Computed values

CrCo8 (I4/mmm, #139), ε = +2.4% along [100], all other strain components zero / SevenNet-0 (machine-learned potential) / energy relative to the unstrained cell: 3.922 meV/atom / uniaxial stress, positive in tension: 4.936 GPa